The (010) surface of AuAg5Zn6 [Cmmm] (19.7 Å film) was studied in r2SCAN+D3(BJ), where its WF equals 4.6 eV.

A neutral La-site vacancy in Al2 La1 Pt1 Rh1 [P4/nmm] (30-atom host supercell, chemical potentials taken from the elemental phases) was studied in PET-MAD-S 1.6 (machine-learned potential), where its formation enthalpy equals 4.3 eV.

Pd3 Sr2 [Cmce] was studied in PBEsol, where its θ$_D$ from the mean sound velocity equals 225.4 K.

The (111) surface plane of B1 Rh6 Sc2 [Fm$\bar{3}$m] (thickness t = 4.6 Å) was studied in r2SCAN, where its WF equals 4.6 eV.

Within LDA, B3 Fe2 [P6$_3$/mmc] is found to have a N(E) within ~0.4 eV of E$_F$ of 0.396 states/eV per atom.

Within HISS, Ag1 Au4 Cu3 Sn4 [C2/m] is found to have a calculated bandgap energy of 0.0 eV.

Within HISS, the (101) surface plane of Sb1 Ti3 [I4/mcm] (thickness t = 9.3 Å) (remark: doubtful: it includes the strain energy of another functional's geometry) is found to have a surface formation energy of 1.6 J m⁻².

Within EV93, the (001) surface plane of Ba1 Cu1 Ga2 [Cmcm] (thickness t = 10.6 Å) is found to have a WF of 2.5 eV.

Within r2SCAN+rVV10, the (110) surface of NaLi2Sb [Fm-3m] (21.5 Å film) (remark: doubtful: it includes the strain energy of another functional's geometry) is found to have a surface formation energy of 0.6 J m⁻².

Within HSE06, the (11$\bar{2}$0) surface plane of Cu1 Lu1 Si1 [P6$_3$/mmc] (thickness t = 4.1 Å) is found to have an ionization energy of 4.2 eV.

The (001) surface of NaBH4 [P42/nmc] (11.6 Å film) was studied in TPSS, where its ionization energy equals 7.1 eV.

The (100) surface plane of Ca2 O8 Zr3 [C2/m] (thickness t = 5.2 Å) was studied in r2SCAN, where its calculated bandgap energy equals 4.0 eV.

KYSiSe2S2 [P21] was studied in PBEsol, where its enthalpy of mixing ΔH$_{mix}$ from the P21 end members KYSiS$_4$ and KYSiSe$_4$ equals 4.328 meV per atom.

Within r2SCAN, a neutral Se-site vacancy (site 2 of 2) in Cu4 La4 O4 S1 Se3 [P4mm] (32-atom host supercell, chemical potentials taken from the elemental phases) is found to have a formation enthalpy of 3.0 eV.

A neutral Sc-on-Ni antisite in Sc4Ru2NiGa [R-3m] (32-atom cell) was studied in r2SCAN, where its N(E) within ~0.4 eV of E$_F$ equals 0.557 states/eV per atom.

Within r2SCAN-L, a neutral Cu-site vacancy in Al1 Cu1 Pt2 [I4/mmm] (32-atom host supercell, chemical potentials taken from the elemental phases) (remark: doubtful: it includes the strain energy of another functional's geometry) is found to have a formation enthalpy of 0.4 eV.